Simulation summary

Sr2MgTeO6 (space group I4/m); AFQMC on cohesion (against r²SCAN); AFQMC correction to the cohesive energy -0.07 eV atom⁻¹
NaGd2F7 (space group C2, monoclinic); DFT-PBE; magnetization M 0.0 μB/atom